β-Si3N4(0001) with 6.0 × 10¹⁴ cm⁻² OH and 6.0 × 10¹⁴ cm⁻² NH, (cyclopentadienyl)trimethoxohafnium adsorbed, supercell area of 1.50 nm² by optB88-vdW//r2SCAN+rVV10 (remark: not checked against measurements; the slab has a lower form) => molecular E_ads, negative for exothermic adsorption -1.33 eV
amorphous Al2O3 surface with an OH density of 7.2 nm⁻², MoO2Cl2 adsorbed on a full inhibitor layer of ethanol (bound by EtOH + OH* → C2H5O* + H2O; 5.4 per nm²), less one molecule per cell,, supercell area of 1.11 nm² by HSE06-D3(BJ)//r2SCAN+rVV10 (remark: not checked against measurements; one patch of a glass that a learned potential made; the slab has a lower form) => molecular E_ads, negative for exothermic adsorption -0.94 eV
bare (100) face of TiN, WF6 adsorbed on a full inhibitor layer of acetic acid (bound by AcOH → C2H3O2* + ½ H2; 5.6 per nm²), supercell area of 1.78 nm² by r2SCAN+rVV10 (remark: not checked against measurements; its electronic state is in doubt; the adsorbed precursor is ionized, so this holds only at about one per cell) => molecular E_ads, negative for exothermic adsorption -1.05 eV
bare W(110) slab, bis(acetylacetonato)dioxomolybdenum adsorbed on a full inhibitor layer of aniline (bound by aniline → C6H6N* + ½ H2; 2.0 per nm²), less one molecule per cell,, supercell area of 1.48 nm² by optB88-vdW//r2SCAN+rVV10 (remark: not checked against measurements) => molecular E_ads, negative for exothermic adsorption -5.29 eV
amorphous SiO2 surface with an OH density of 4.1 nm⁻², tricarbonyl(trimethylenemethane)ruthenium adsorbed on a full inhibitor layer of trimethoxy(phenyl)silane (bound by SiPh(OMe)3 + H* → SiC8H11O2* + CH4O; 2.1 per nm²), less one molecule per cell,, supercell area of 1.45 nm² by HSE06-D3(BJ)//r2SCAN+rVV10 (remark: not checked against measurements; one patch of a glass that a learned potential made; the reference layer relaxed to a lower form; the slab has a lower form) => molecular E_ads, negative for exothermic adsorption -0.83 eV
bare Ru(0001) slab, (2,4-dimethylpentadienyl)(ethylcyclopentadienyl)ruthenium adsorbed on a full inhibitor layer of butanal (bound by butanal → C4H7O* + ½ H2; 3.8 per nm²), less one molecule per cell,, supercell area of 1.57 nm² by rev-vdW-DF2//r2SCAN+rVV10 (remark: not checked against measurements) => molecular E_ads, negative for exothermic adsorption -0.61 eV
amorphous-like RuO2 layer on Ru(0001) with 3.8 surface OH per nm² (modelling Ru's native oxide), tetrakis(dimethylamido)hafnium adsorbed on a full inhibitor layer of aniline (bound by aniline + OH* → C6H6N* + H2O; 3.8 per nm²), less one molecule per cell,, supercell area of 1.57 nm² by r2SCAN+rVV10 (remark: not checked against measurements; one patch of a glass that a learned potential made) => molecular E_ads, negative for exothermic adsorption -1.01 eV
amorphous HfO2 surface with an OH density of 6.7 nm⁻², MoO2Cl2 adsorbed on a full inhibitor layer of acetylacetone (enol) (bound by Hacac + OH* → C5H7O2* + H2O; 3.3 per nm²), less one molecule per cell,, supercell area of 1.19 nm² by rev-vdW-DF2//r2SCAN+rVV10 (remark: not checked against measurements; includes a rearrangement of the surface; one patch of a glass that a learned potential made) => molecular E_ads, negative for exothermic adsorption -0.94 eV
bare Mo(110), bis(cyclopentadienyl)dihydridomolybdenum adsorbed on a full inhibitor layer of (dimethylamino)trimethylsilane (bound by SiMe3(NMe2) → SiC5H14N* + ½ H2; 2.0 per nm²), 1.54 nm² cell by rev-vdW-DF2//r2SCAN+rVV10 (remark: not checked against measurements; it binds more strongly between the inhibitors) => molecular E_ads, negative for exothermic adsorption -0.57 eV
NH2/NH3-terminated AlN(0001), with NH2 on 3/4 and NH3 on 1/4 of the topmost Al atoms, tetrakis(dimethylamido)molybdenum adsorbed, supercell area of 1.00 nm² by HSE06-D3(BJ)//r2SCAN+rVV10 (remark: not checked against measurements; the polar slab has an unscreened field) => molecular E_ads, negative for exothermic adsorption -0.70 eV
Cu2O(100) with 5.6 bridging OH per 100 Å² (model for the native oxide on copper), Mo(CO)6 adsorbed, supercell area of 1.43 nm² by r2SCAN+rVV10 (remark: not checked against measurements) => molecular E_ads, negative for exothermic adsorption -0.56 eV
bare Cu(111) slab, bis(ethylcyclopentadienyl)ruthenium adsorbed on a full inhibitor layer of trichloro(propyl)silane (bound by Si(nPr)Cl3 → SiC3H7Cl2* + Cl*; 2.0 per nm²), supercell area of 1.48 nm² by rev-vdW-DF2//r2SCAN+rVV10 (remark: not checked against measurements) => molecular E_ads, negative for exothermic adsorption -0.79 eV
amorphous TiO2 surface with an OH density of 4.1 nm⁻², MoO2Br2 adsorbed, supercell area of 1.46 nm² by r2SCAN+rVV10 (remark: not checked against measurements; one patch of a glass that a learned potential made) => molecular E_ads, negative for exothermic adsorption -1.40 eV
adsorbate-free Si(100) with p(2×2) dimer buckling, AsH3 adsorbed, supercell area of 1.18 nm² by r2SCAN+rVV10 => molecular E_ads, negative for exothermic adsorption -1.00 eV